Computed values

Al6CoGe2 (space group P-6), -4.5% [11-20] uniaxial strain, lateral dimensions fixed / PBEsol+DMFT / largest lasting moment of a d shell in the paramagnet: 0.052 μB / largest instantaneous moment of a d shell: 1.292 μB / mass enhancement of the quasiparticles: 1.053
InP, strained +4.5% in shear between [001] and [110] / GFN1-xTB (tight binding) / energy relative to the unstrained cell: 5.646 meV/atom / shear stress: 1.522 GPa
Mn2La3N3P2 (space group I4/mmm) / MS-PBEl / net magnetic moment: 0.4 μB per atom
Mo3TaS7Te (space group P3m1) / DFT-r2SCAN / computed band gap: 0.0 eV